Computed values

crystal  space group  functional  energy of formation [eV per atom]
lanthanum tantalum vanadium oxide La2TaVO8  I-4m2, No. 119  PBEsol  -3.17
K3HF2  Immm  r2SCAN+D3(BJ)-ATM  -2.08